First-principles data

Q: What does r²SCAN+rVV10 give for Cs2TlSb3As4(112) surface (space group #19) (remark: perhaps lowered by a distortion)?
A: The surface energy σ is 0.27 J m-2.

Q: What does r2SCAN meta-GGA give for BaNi2P8(310) surface (space group #225) (spin-unpolarized)?
A: The surface energy σ is 0.25 J m-2.

Q: What does r2SCAN meta-GGA give for KVCl6(20-3) surface (space group #15) (remark: perhaps lowered by a distortion)?
A: The surface energy σ is 0.10 J m-2.

Q: What does r2SCAN meta-GGA give for Cu7Be6(10-17) surface (space group #166)?
A: The surface energy σ is 2.12 J m-2.